First-principles data

- Ti3Ni3Al2 (Pm), +2% biaxial strain in the (001) plane: r2SCAN+rVV10 density of states within about 0.2 eV of the Fermi level 0.894 states/eV per atom
- LiBaP (P-62m), +2.4% biaxial strain in the (0001) plane, other dimensions held: DFT-HSE06 calculated smallest direct gap 1.425 eV
- MnFePt3Ni3 (P-4m2), -1.5% biaxial strain in the (001) plane: MACE-MPA-0 (machine-learned potential) volume 13.1 Å³ per atom
- Ga5AlBi6 (P3m1): PET-OMAD-S (machine-learned potential) (remark: without LO-TO splitting) top optical phonon 272 cm⁻¹
- Ga2B3P5 (Imm2), -2.4% uniaxial strain along [001]: DFT-PBE hole mass (harmonic mean over directions) 0.280 m_e
- CsCl-type RuGa: DFT-r2SCAN (remark: without LO-TO splitting) top optical phonon 219 cm⁻¹
- Ga4N3As (P3m1): DFT (LDA) energy of formation -0.43 eV per atom
- Bi2RuFeO6 (R3): DFT-PBE (remark: doubtful: it includes the strain energy of another functional's geometry) energy of formation -1.15 eV per atom